HoNiCu4 (Cmmm) by r2SCAN, from the optical spectrum → intraband plasma frequency 5.11 eV
Nb4NiSi (P4/mcc) by r2SCAN, from the optical spectrum → intraband plasma frequency 2.71 eV
MnSn4Ti (P6222) by r2SCAN, from the optical spectrum → intraband plasma frequency 3.19 eV
GeHfMo (Pnma) by r2SCAN, from the optical spectrum → intraband plasma frequency 3.13 eV
Bi3MgO6 (R-3) by r2SCAN, from the optical spectrum → intraband plasma frequency 0.85 eV
GeSiTb2 (Amm2), wavelength: 633, thickness: 10 by PBEsol, from the optical spectrum → intraband plasma frequency 3.70 eV
FLa2N (R-3m) by r2SCAN, from the optical spectrum → intraband plasma frequency 4.21 eV
Pd20Te7 (R-3) by r2SCAN, from the optical spectrum → intraband plasma frequency 2.44 eV
Ni4ScZn (F-43m) by r2SCAN, from the optical spectrum → intraband plasma frequency 4.03 eV
Pt3Si (C2/m) by r2SCAN, from the optical spectrum → intraband plasma frequency 2.38 eV
ZrMnPt6 (P4/mmm) by r2SCAN, from the optical spectrum → intraband plasma frequency 4.56 eV
Rh7Ir2 (P-31m) by r2SCAN, from the optical spectrum → intraband plasma frequency 8.20 eV
half-Heusler NiSbZn by r2SCAN, from the optical spectrum → intraband plasma frequency 6.77 eV
AgNd2Rh (P21/m), wavelength: 300, thickness: 10 by r2SCAN, from the optical spectrum → intraband plasma frequency 3.80 eV
Br2OsTh2 (R-3m) by r2SCAN, from the optical spectrum → intraband plasma frequency 1.93 eV
HfTa3C4 (Cmmm) by r2SCAN, from the optical spectrum → intraband plasma frequency 6.62 eV
FeB-type hafnium monoboride by r2SCAN, from the optical spectrum → intraband plasma frequency 4.85 eV
CoPbGe (F-43m), wavelength: 555, thickness: 200 by PBEsol, from the optical spectrum → intraband plasma frequency 5.27 eV